Simulation summary

## monoclinic Ge2SeS3 (space group P2/c, No. 13)
r2SCAN+rVV10 results
volume: 23.1 Å³/atom

## cubic LiScRuTe (space group F-43m, No. 216)
r2SCAN results
volume: 16.3 Å³/atom